Calculated properties

| Crystal | Space group | System | Theory | Remark | Result |
|---|---|---|---|---|---|
| the reaction SiH2* → SiH* + H* on Co/Si-terminated CoSi(100) precovered with 12.8 Si per nm² | - | 1.17 nm² cell | RPBE//rev-vdW-DF2 | not checked against measurements; the surface itself rearranges; the layer rearranges into a higher form than its reference, and a lower one may exist | reaction energy relative to isolated adsorbed species, without coadsorbate interactions 0.31 eV |
| the gas-phase reaction Mo2I8 → 2 MoI4 | - | - | optB88-vdW//PBE0-D3(BJ) | not checked against measurements; a ground state's spin is unsure | enthalpy of dissociation at 298 K 36.7 kJ/mol |
| rock salt AlN with Sc on 8.33% of the cation sites | - | stress-free, one quasi-random Al44Sc4N48 cell | r2SCAN+rVV10 | - | V/N_cation 16.99 Å^3 |
| gas-phase dissociative ionization e⁻ + V(OMe)2 → V(OMe)⁺ + OCH3 + 2 e⁻ | - | - | B2GP-PLYP-D3(BJ)//ωB97X-D3(BJ) | not checked against measurements | thermochemical threshold at 0 K 11.29 eV |
| low-density a-InGaZnO4 (ρ = 5.53 g/cm³) | - | O atom (bonded to 2 In, 1 Ga and 1 Zn; 3.09 Å from the defect) at an O vacancy holding one H (charge -1; as H on metal; the missing O was bonded to 2 In and 1 Zn; nearest metals Zn at 1.7 Å, In at 1.7 Å, In at 2.3 Å, Zn at 3.2 Å and In at 3.3 Å) | HSE06 on r2SCAN geometries | such values missed their lab check; a learned potential made the glass; metals trap two of the electrons, and in HSE06 such forms are almost never as stable as charge +1 | ¹⁷O quadrupolar coupling constant C_Q -3.37 MHz |
| Si on a Ru site at the Σ7 (321)[-111] symmetric tilt grain boundary of CsCl-structured RuAl | - | one solute atom per 1.00 nm² | r2SCAN | not checked against measurements; the host has moments that may be an artifact | Rice-Wang ΔW_sep per solute, most favorable free-surface site on either side of the fracture (< 0 embrittling) -1.51 eV; solute-induced change in work of separation, with the solute at its most stable site on either fracture surface -0.24 J m⁻²; surface segregation energy from a substitutional site in bulk RuAl, solute at its most stable site on either fracture surface (negative if bound) -2.66 eV |
| atomic Cl adsorbed on bare tetragonal W2N(001), of the β-Mo2N type | - | coverage 0.68 per nm² | vdW-DF2 | the surface is metastable, as it has a lower form | minimum Cl-W distance between adsorbate Cl and surface W 2.56 Å |
| Al7BN8 | Cm, no. 8 | Mo substituting for Al (Mo_Al), an ordered alloy, on the 4b site with 4 N neighbours at a mean 1.90 Å | DD-RSH-CAM | a further charge may be stable | maximum stable charge state 3 e |
| aqueous conversion of [B(O2)(OH)3]²⁻ (tetrahedral, singlet, ligand bound by 1 O) to [BO(O2)(OH)]²⁻ (trigonal planar, singlet, ligand bound by 1 O) | - | balanced by liquid water; ligand, in any protonation state: peroxide | LC-ωPBE-D3(BJ)/SMD//B3LYP-D4 with no outer waters | not checked against measurements | standard Gibbs energy difference (products − reactants) at 25 °C -0.4 kJ/mol |
| tantalum interstitial in amorphous TaC | - | relaxed from the largest voids, mean over sites | r2SCAN | a learned potential made the glass | Bader partial charge of tantalum at the transition state of the lowest-activation-energy hop 1.36 e; Bader volume of Ta at the saddle point of the lowest-barrier hop 14.6 Å^3; atomic magnetic moment of Ta at the saddle of the minimum-barrier hop 0.0 Bohr magnetons; first-neighbor distance of Ta at the saddle of the hop with the lowest activation energy 2.12 Å |
| F-doped amorphous Ga-Zn-O (one F_O, Ga:Zn = 1:1) | - | at an O site originally bonded to Ga at 1.84 Å, Ga at 1.86 Å, Zn at 1.94 Å | HISS | a learned potential made the glass; not checked against measurements; one site in one model | (+1/-1) CTL below the CBM -0.13 eV |
| gaseous SiCl(SMe) | - | name: chloro(methanethiolato)silicon | ωB97M-V//ωB97X-D3(BJ) | not checked against measurements | EA_adiab 0.81 eV |
| first transition state in the aqueous cleavage of the Si-N bond of Si(OSiH3)2(OH)-NHSiH3 (a cluster model of silicon oxynitride) by acid hydrolysis with H3O⁺ | - | 3 further explicit waters, etchant at 1 mol/L, associative path; at this point: Si-O forms | B3LYP-D4/C-PCM | - | interatomic distance r(Si-N) for the bond to the departing group 1.876 Å; abs(ν_imag) 112 cm-1; interatomic distance r(Si-O) for the developing bond 2.392 Å; ∠(incoming group···central atom–leaving group) 177 ° |
| an O vacancy holding one H in amorphous In-Si oxide (In:Si = 5:1) | - | charge +1, with H bonded to In at 1.93 Å, In at 2.00 Å, In at 2.18 Å, and 2.55 Å from the nearest O | r2SCAN | a learned potential made the glass; this method's wavenumbers just missed their lab check | highest harmonic vibrational frequency of H 1380 cm-1; Bader atomic charge of H -0.48 e |
| non-crystalline In-Zn oxide of metal composition In:Zn = 1:3 | - | Zn atom (bonded to 5 O; 3.44 Å from the defect) at an O vacancy holding one H (charge +1; as H on metal; the missing O was bonded to 1 In and 3 Zn; nearest metals In at 1.9 Å, Zn at 2.0 Å, Zn at 2.0 Å, Zn at 2.3 Å and Zn at 3.4 Å) | LAK on r2SCAN geometries | such values missed their lab check; a learned potential made the glass; includes a lasting rearrangement of the glass | ⁶⁷Zn C_Q -14.6 MHz |
| the gas-phase reaction W(NtBu)2(NMe2)2 + H2O → W(NtBu)2(NMe2)(OH) + HNMe2 | - | - | PBE0-D3(BJ) | - | absolute value of the TS imaginary frequency 786 cm-1; breaking O-H bond length in the transition state 1.143 Å; breaking W-N bond length in the transition state 2.169 Å; forming N-H bond length in the transition state 1.354 Å; forming W-O bond length in the transition state 2.281 Å |
| one Pd atom on free-standing monolayer 1H-MoS2 with a 21.8° tilt boundary of pentagons and heptagons, with Mo-Mo bonds | - | where it lands | r2SCAN+rVV10 | this method missed its lab check | atom-to-midplane distance of the sheet 1.43 Å |
| reaction AlCpI2* → AlCpI* + I* on Al/Co-terminated CoAl(110) | - | - | harmonic transition-state theory on optB88-vdW//rev-vdW-DF2 | the same calculation in rev-vdW-DF2 missed its lab check on barriers; a bond is so stretched that an adsorbate may be little more than its pieces; close to its periodic image, so may depend on the cell's size; the barrier may be far too high, as the path may not begin at the reactant's lowest pose; no saddle was found on the path | log10(k_1/s⁻¹), forward step, T = 200 °C 8.1; log10(k_1/s⁻¹), forward step, T = 300 °C 9.1; log10(k_1/s⁻¹), forward step, T = 400 °C 9.8 |
| a-HfO2 slab with 6.7 surface OH per nm² | - | full inhibitor layer of aniline (bound by aniline + OH* → C6H6N* + H2O), 1.19 nm² cell, 4.2 molecules per nm² | HSE06-D3(BJ)//r2SCAN+rVV10 | r2SCAN+rVV10 missed its lab check on layers' densities and losses; one patch of a glass that a learned potential made; the full layer is unfavourable at 200 °C and 100 Pa | average energy change of the reaction per molecule 0.18 eV; reaction energy of putting back the most weakly held molecule 0.54 eV |
| hydrogen-covered silicon (001)-2×1 surface with a single subsurface phosphorus atom immediately under the reacting site | - | reaction H(g) + H* → H2(g) (abstraction by a radical) at a surface Si atom, 2.36 nm² cell | r2SCAN+rVV10 | this method missed its lab check on barriers; no saddle was found | E_a from the start of the path 0.00 eV; energetic span δE, max(E_j − E_i) with state j after state i, desorption included 0.04 eV |
| Pd2Si (palladium silicide) | P-62m, no. 189 | O_i migration, in the fastest direction, along [001], under 1 bar of O2, as if the solution stayed dilute and no compound formed | r2SCAN + harmonic transition-state theory | not checked against measurements; one saddle of the network is mostly a move of host atoms, with an assumed prefactor; reaching this path from the most stable site may cost more; beyond the dilute limit, so only a formal value | log₁₀[Φ/(atoms m⁻¹ s⁻¹)] at 100 °C 11.4; log₁₀[Φ/(atoms m⁻¹ s⁻¹)] at 400 °C 14.4; log₁₀[Φ/(atoms m⁻¹ s⁻¹)] at 800 °C 15.8 |
| non-crystalline In–Ga–Zn oxide with [In]:[Ga]:[Zn] = 3:1:2 | - | O atom (bonded to 1 Ga and 3 Zn; 3.28 Å from the defect) at an O vacancy holding one H (charge +1; as H on metal; the missing O was bonded to 3 In and 1 Zn; nearest metals Zn at 1.8 Å, In at 2.1 Å, In at 2.5 Å, In at 2.6 Å and Zn at 3.6 Å) | r2SCAN | not checked against measurements; a learned potential made the glass; without the cell's charged background, about 0.2 eV higher per unit of positive charge; with the core hole its sign may differ | O 1s binding energy shift without final-state effects, relative to the O average in the defect-free film 0.57 eV; O 1s BE shift (initial state only, same atom, defective minus pristine) 0.06 eV |
| amorphous In-Ga-Zn oxide (In:Ga:Zn = 2:1:2) | - | O atom (bonded to 1 In, 1 Ga and 2 Zn; 2.96 Å from the defect) at an O vacancy (charge 0; the missing O was bonded to 1 In and 3 Zn; nearest metals Zn at 1.5 Å, Zn at 1.6 Å, In at 2.0 Å, Zn at 3.1 Å and Ga at 3.6 Å) | r2SCAN | not checked against measurements; a learned potential made the glass; with the core hole its sign may differ | O 1s binding energy shift without final-state effects, relative to the O average in the defect-free film 0.38 eV; O 1s BE shift (initial state only, same atom, defective minus pristine) 0.12 eV |
| gas-phase ion-pair formation e⁻ + Hthd → (CH3)3CCCHC(O)C(CH3)3⁺ + OH⁻ + e⁻ | - | parent molecule: 2,2,6,6-tetramethyl-3,5-heptanedione (enol) | ωB97M-V//ωB97X-D3(BJ) | not checked against measurements | thermochemical threshold at 0 K 10.33 eV |
| non-crystalline In–Ga–Zn oxide with [In]:[Ga]:[Zn] = 2:2:1 | - | O atom (bonded to 2 In and 1 Zn; 3.74 Å from the defect) at interstitial H (charge +1; as a hydroxyl; nearest metals Ga at 2.5 Å, Zn at 2.6 Å, In at 2.8 Å, In at 2.8 Å and In at 3.0 Å) | HSE06 on r2SCAN geometries | such values missed their lab check; a learned potential made the glass | ¹⁷O quadrupolar coupling constant C_Q 6.02 MHz |
| non-crystalline In–Ga–Zn oxide with [In]:[Ga]:[Zn] = 4:1:1 | - | In atom (neighbours O at 2.05, 2.14, 2.15, 2.17 and 2.19 Å; nearest metal In at 3.25 Å; 5.21 Å from the defect) at an O vacancy holding one H (charge 0; as H on metal; the missing O was bonded to 3 In and 1 Ga; nearest metals In at 2.1 Å, In at 2.4 Å, Ga at 2.6 Å, In at 3.0 Å and In at 3.0 Å) | LAK on r2SCAN geometries | not checked against measurements; a learned potential made the glass; the isotropic part lacks core polarization; this form is never the stable one in HSE06 | A_iso(¹¹⁵In) 55.9 MHz; smallest-magnitude eigenvalue of the In-115 hyperfine matrix 52.9 MHz; ¹¹⁵In A-tensor principal value (middle by absolute value) 53.0 MHz; largest-magnitude eigenvalue of the In-115 hyperfine matrix 61.7 MHz |
| amorphous Si2N2O slab bearing NH2 (1.7 nm⁻²), OH (3.4 nm⁻²) and NH (3.4 nm⁻²) | - | reaction PH3 → PH2* + H* (with the H going to the surface's N or O, opening one of the surface's Si-N bonds), 1.18 nm² cell | r2SCAN+rVV10 | one patch of a glass that a learned potential made; the slab has a lower form | d_TS(H–N) of the bond formed in the reaction 1.03 Å; d_TS(P–Si) of the bond formed in the reaction 3.18 Å; P–H separation at the saddle point for the bond that breaks 2.56 Å; N–Si separation at the saddle point for the bond that breaks 1.91 Å; lower bound on the imaginary frequency of the transition state 137 cm-1; zero-point correction to the TS energy referenced to the separated reactants 0.11 eV |
| TiTaN2 | I41/amd, no. 141 | interstitial Li (Li_i), an ordered alloy | r2SCAN | not checked against measurements | solution energy of Li relative to bulk Li 3.53 eV |
| Si(110) covered by a monolayer of hydrogen (one atom bound to each uppermost Si) | - | reaction Si-H* + PH2(tBu) → Si-PH2* + isobutane (PH2(tBu) = (tert-butyl)phosphine), 1.25 nm² cell, gas at 10 Pa | transition-state theory on r2SCAN+rVV10 | this method missed its lab check on sticking probabilities; from a constrained structure, not a true saddle; with estimated vibrations | log10(net TOF / s⁻¹) at 150 °C, without competing reactions -39.1; log10(net TOF / s⁻¹) at 250 °C, without competing reactions -31.6; log10(net TOF / s⁻¹) at 350 °C, without competing reactions -26.5; log10(net TOF / s⁻¹) at 450 °C, without competing reactions -22.8 |
| Pt2Mo-type VNi2 | - | r2SCAN structure, axes a < b < c | HSE06 + Boltzmann transport with a constant mean free path | the same calculation in r2SCAN missed its lab check; a component's sign depends on the scattering that is assumed; so anisotropic that a polycrystal's value can lie far from the mean | 295 K ordinary Hall coeff. (low field, B along a, − for electrons, + for holes) 0.400 ×10⁻¹⁰ m³/C; normal Hall coefficient at 295 K (low field along b, negative for n-type conduction) -0.297 ×10⁻¹⁰ m³/C; R_H (ordinary, B → 0, B ∥ c, T = 295 K, negative if electron-like) 0.577 ×10⁻¹⁰ m³/C; ordinary Hall effect (OHE) coefficient averaged over orientations at 295 K (weak field, negative for electrons) 0.227 ×10⁻¹⁰ m³/C |
| Mo3Pd2N | P4132, no. 213 | r2SCAN structure | r2SCAN | - | specific Sharvin conductance, (001) plane 0.149 ×10¹⁵ S/m²; specific Sharvin conductance, (110) plane 0.138 ×10¹⁵ S/m²; specific Sharvin conductance, (111) plane 0.142 ×10¹⁵ S/m² |
| surface reaction NbCl5(ads) + SiI3(ads) → NbCl4(ads) + SiClI3(ads) on Si-terminated NbSi2(10-12) | - | - | harmonic transition-state theory on rev-vdW-DF2 | this method missed its lab check on barriers; a lower path, on which other bonds change too, may exist; further bonds break past the saddle | log10 k_fwd (s⁻¹ per site, unit coverages) at 200 °C 0.9; log10 k_fwd (s⁻¹ per site, unit coverages) at 300 °C 2.9; log10 k_fwd (s⁻¹ per site, unit coverages) at 400 °C 4.3; log10 of the reverse rate constant in s⁻¹ at 300 °C, per site at unit coverages 9.3 |